First-principles data

Formula	Symmetry	Case	Method	Remark	Result
tetragonal Ga₂S₂Se	I4₁md	Al incorporated on the Ga sublattice, site fraction 1/12	LDA	doubtful: it includes the strain energy of another functional's geometry	ΔE_sub -0.91 eV
rhombohedral Pt₃SO₃	R3̄c	-	r2SCAN-L	doubtful	N(E) within ~0.4 eV of E_F 0.893 states/eV per atom